With SevenNet-l3i5+D3(BJ) (machine-learned potential), we obtain for Na3Li3CdBr8 [C2/m] a B0 of 24 GPa.
With PET-MAD-S 1.6+D3(BJ) (machine-learned potential), we obtain for ordered LiCl0.6Br0.4 [R-3m] a B0 of 34 GPa.
With DFT-PBEsol, we obtain for SnSi5Ge6 [Pm] a B0 of 75 GPa.
With PET-OMat-S (machine-learned potential), we obtain for ordered BeGeAs1.5P0.5 [Pm] a B0 of 67 GPa.
Calculations on Rb2BiSbAl2O7 [P3m1] with SevenNet-0 (machine-learned potential) yield a B0 of 39 GPa.
With PET-OMAD-S (machine-learned potential), we obtain for ordered Sc0.75In0.25N [Pm-3m] a B0 of 198 GPa.
Calculations on Hf5SnC6 [P-62m] with PET-MAD-S 1.6 (machine-learned potential) yield a B0 of 169 GPa.
Calculations on ordered CdS0.5Se0.5 [Pmn2_1] with DFT-PBEsol yield a B0 of 57 GPa.
With rigid-ion Morse (force field), we obtain for ordered BaSi0.25Ge0.75O3 [P1] a B0 of 35 GPa.
With MACE-MPA-0 (machine-learned potential), we obtain for GaAlSe3 [R32] a B0 of 67 GPa.
Calculations on MgCd2Zn3O6 [R3] with SevenNet-0 (machine-learned potential) yield a B0 of 112 GPa.
With PET-MAD-S 1.6 (machine-learned potential), we obtain for In2Al5AsSb6 [Cm] a B0 of 50 GPa.
With PET-OMat-S (machine-learned potential), we obtain for Sn2Si4C5Ge [Cm] a B0 of 144 GPa.
Calculations on MgZnSnGeO6 [R3] with rigid-ion Morse (force field) yield a B0 of 168 GPa.
Calculations on Zr4CuHg [P4/mmm] with SevenNet-l3i5 (machine-learned potential) yield a B0 of 94 GPa.
Calculations on ordered In0.25Ga0.75P0.5As0.5 [Fmm2] with SevenNet-0 (machine-learned potential) yield a B0 of 65 GPa.
With MACE-MPA-0 (machine-learned potential), we obtain for Mo3Fe3Al2C2 [P-4m2] a B0 of 227 GPa.
Calculations on AgPt3Au2 [C2] with PET-OMat-S (machine-learned potential) yield a B0 of 174 GPa.
With PET-OMAD-S (machine-learned potential), we obtain for ordered MgGe0.5Si0.5N2 [Pc] a B0 of 162 GPa.
With PET-MAD-S 1.6 (machine-learned potential), we obtain for WGeSi [Cm] a B0 of 189 GPa.
With MACE-MPA-0 (machine-learned potential), we obtain for PtNiGeSi [Pmn2_1] a B0 of 150 GPa.
With SevenNet-l3i5 (machine-learned potential), we obtain for Ga4AlP5 [Imm2] a B0 of 76 GPa.
Calculations on Te2S [C2] with PBE+D3(BJ) yield a B0 of 33 GPa.
With PET-OMat-S (machine-learned potential), we obtain for zinc blende Si0.5Ge0.5 a B0 of 72 GPa.
With DFT-PBEsol, we obtain for PtBi2 [I4/mmm] a B0 of 65 GPa.
With PET-OMAD-S (machine-learned potential), we obtain for LiCu2VS4 [P-42m] a B0 of 27 GPa.
With rVV10, we obtain for PbGeSe2 [Pmc21] a B0 of 32 GPa.
Calculations on HfTiSi4 [P2/c] with PET-OMat-S (machine-learned potential) yield a B0 of 133 GPa.
With PET-OMat-S (machine-learned potential), we obtain for Ga2Al4As3Sb3 [Pm] a B0 of 54 GPa.
Calculations on Sc2GeSiO7 [Cm] with SevenNet-0+D3(BJ) (machine-learned potential) yield a B0 of 140 GPa.
Calculations on galena (PbS) with DFT-PBEsol yield a B0 of 61 GPa. As measured, it has a bulk modulus of 59.33 GPa (rock salt, single crystal, from stiffness constants).
Calculations on ThSe3 [P21/m] with MACE-MPA-0+D3(BJ) (machine-learned potential) (remark: doubtful) yield a B0 of 34 GPa.